| compound | space group | system | functional | remark | energy of substitution [eV] |
|---|---|---|---|---|---|
| ScAuAl | P-62c | Pd substituting for Au (next to 6 Al and 3 Sc), 1 in 12 | PET-OMAD-S (machine-learned potential) | - | -0.41 |
| fluorite-type PtSn₂ | Fm3̄m | Be atom occupying a Pt lattice site (BePt), 1 out of 8 | r2SCAN+SOC | doubtful: it includes the strain energy of another functional's geometry | 2.41 |
| Be4SeTe3 | P-4m2 | As substituting for Se, 1 in 8 | BEEF-vdW | - | 1.91 |
| Pd₂Ge | P31m | Ag atom occupying a Ge lattice site (AgGe) (site 2 of 2), 1 out of 9 | HSE06 | doubtful | 1.97 |
| BaMoO₃ | R3̄m | Ce atom occupying a Ba lattice site (CeBa), 1 out of 7 | HSE06 | - | 0.45 |
| monoclinic wolframite scandium niobate | - | Pb atom occupying a Sc lattice site (PbSc), 1 out of 4 | LDA | doubtful: it includes the strain energy of another functional's geometry | 7.42 |
| ScPd₂Cu | P4/mmm | Cd atom occupying a Pd lattice site (CdPd), 1 out of 16 | HSE06 | - | 2.64 |
| Y₂FeIr₄P₃ | P4̄m2 | Cr atom occupying a Fe lattice site (CrFe), 1 out of 4 | PBEsol | doubtful | 0.01 |